With hybrid DFT (HSE06), we obtain for monoclinic Na2Al2P2S [C2/m] a computed band-gap energy of 2.9 eV.
With GLLB-SC, we obtain for CdHgZnS3 [Pmm2] a computed band-gap energy of 1.6 eV.
With OFR2, we obtain for SrSi2 [P4/nmm] an electronic density of states near the Fermi level (within about 0.2 eV) of 0.547 states/eV per atom.
With DFT (r2SCAN), we obtain for A15 V3Rh (remark: doubtful: the average over energy may be far from the value at the Fermi level itself, and can even change the other way) an electronic density of states near the Fermi level (within about 0.2 eV) of 0.654 states/eV per atom.
Calculations on orthorhombic Ti2VSi3 [Amm2] (at p = 12 GPa) with HISS yield a mean atomic volume of 13 Å3/atom.
With DFT (r2SCAN), we obtain for PbGe3Si [Imm2] (-1.5% uniaxial strain along [010]) a unit-cell parameter a of 4.146 Å, a unit-cell edge length b of 4.076 Å, a c-axis lattice parameter of 29.89 Å, a D_calc of 5.959 g cm⁻³, an average nearest-neighbor distance of 2.502 Å and a minimum distance from Ge to its nearest neighbors of 2.437 Å.
Calculations on tetragonal ordered Ta0.5Nb0.5Pd [P4/mmm] with DFT-LDA yield an electronic density of states near the Fermi level (within about 0.2 eV) of 0.749 states/eV per atom.
Calculations on GaAlP2 [P3m1] with GFN1-xTB (tight binding) yield a mean atomic volume of 22 Å3/atom.
Calculations on tetragonal Zr2Nb [I4/mmm] with WC yield a mean atomic volume of 21 Å3/atom.
Calculations on tetragonal Mg2Zr3Cu [P4/mmm] with MS-PBEl yield an electronic density of states near the Fermi level (within about 0.2 eV) of 1.093 states/eV per atom.
With DFT-LDA, we obtain for Rb2HCl [P4/mmm] a mean atomic volume of 30 Å3/atom.
Calculations on NbMo5 [Cmmm] with DFT (PBEsol) yield a mean atomic volume of 16 Å3/atom.